Calculated properties

Mg3Au2In [No. 26], (110)-oriented surface, 11.9 Å film
functional: TM
remark: doubtful: it includes the strain energy of another functional's geometry
γ_surf: 1.2 J m-2

BaScAuTe3 [No. 63], (110)-oriented surface, 8.3 Å film
functional: BEEF-vdW
remark: doubtful: it includes the strain energy of another functional's geometry
γ_surf: 0.4 J m-2

ordered Ta0.5Nb0.5C [No. 129], (100)-oriented surface, 6.3 Å film
functional: DFT (PBEsol)
γ_surf: 3.5 J m-2

strontium hexafluorogermanate (SrGeF6) [No. 225], (110)-oriented surface, 8.9 Å film
functional: HISS
remark: doubtful: it includes the strain energy of another functional's geometry
γ_surf: 0.6 J m-2

BaZrPd2Sb2 [No. 164], (11-20)-oriented surface, 9.1 Å film
functional: HSE06 hybrid DFT
remark: doubtful: it includes the strain energy of another functional's geometry
γ_surf: 0.8 J m-2

Fe8Ni [No. 139], (110)-oriented surface, 11.9 Å film
functional: r2SCAN meta-GGA
γ_surf: 2.6 J m-2

Mg6IrPd2 [No. 164], (0001)-oriented surface, 8.5 Å film
functional: r2SCAN meta-GGA
γ_surf: 1.0 J m-2

LaRu2GeP [I4mm], (100) surface, 6.2 Å film
functional: DFT (PBEsol)
γ_surf: 2.0 J m-2

Rb2PbO3 [No. 62], (110)-oriented surface, 7.9 Å film
functional: HSE06 hybrid DFT
γ_surf: 0.3 J m-2

ordered InAs0.25Sb0.75 [No. 12], (010)-oriented surface, 8.3 Å film
functional: HSE06 hybrid DFT
remark: doubtful: it includes the strain energy of another functional's geometry
γ_surf: 0.4 J m-2

Fe2HfSi2 [No. 57], (010)-oriented surface, 6.9 Å film
functional: vdW-DF-C09
remark: doubtful: it includes the strain energy of another functional's geometry
γ_surf: 2.9 J m-2

WMoCr [P4/nmm], (100) surface, 4.6 Å film
functional: HSE06 hybrid DFT
remark: doubtful: it includes the strain energy of another functional's geometry
γ_surf: 4.0 J m-2

PtNi2 [No. 12], (010)-oriented surface, 5.5 Å film
functional: HSE06 hybrid DFT
remark: doubtful: it includes the strain energy of another functional's geometry
γ_surf: 1.7 J m-2

FeNi2 [No. 139], (110)-oriented surface, 8.7 Å film
functional: PET-OMat-S (machine-learned potential)
γ_surf: 2.4 J m-2

Pd2Ni2AgIn5 [No. 156], (11-20)-oriented surface, 4.4 Å film
functional: r2SCAN meta-GGA
γ_surf: 1.0 J m-2

MgNiO3 [No. 62], (001)-oriented surface, 9.7 Å film
functional: DFT (PBEsol)
γ_surf: 1.5 J m-2